Simulation summary

PBEsol predicts that Ca2 Ra1 Sb2 (P$\bar{3}$m1, no. 164) has a lowest zone-center optical phonon frequency (negative if imaginary) of 61.32 cm⁻¹.
PBEsol predicts that the Mo1 Pd7 (100) surface (I4/mmm, no. 139) (7.8 Å thick film) has a surface energy of 2.1 J/m2.
r2SCAN gives the Mo1 Si1 Zr1 (100) surface (Pnma, no. 62) (3.5 Å thick film) a density of electronic states g(E) within roughly 0.2 eV on either side of the Fermi level of 0.875 states/eV per atom.
r2SCAN predicts that phosphorus replacing nitrogen (P$_\text{N}$) in Ca3 N3 W1 (P6$_3$/m, no. 176) (1-in-12 replacement) has a density of electronic states g(E) within roughly 0.4 eV on either side of the Fermi level of 0.378 states/eV per atom.